First-principles data

HSE06 hybrid DFT run on interstitial H in amorphous InGaZnO4, mean over 4 sites with 2 In + 1 Zn around the hydroxyl's O (remark: a learned potential made the glass; not checked against measurements) finished: lowest single-hop barrier (charge +1, the proton moves to another O) = 0.80 eV